Calculated properties

r²SCAN+rVV10 gives (dimethylamino)trimethylsilane adsorbed on α-cristobalite SiO₂(101) slab terminated with chlorine at 4.9 atoms/nm² (in-plane cell area 1.63 nm²) a closest approach of the molecule's N to any surface Cl atom of 3.20 angstrom and a sum of the Bader net atomic charges over the adsorbed molecule of 0.01 e.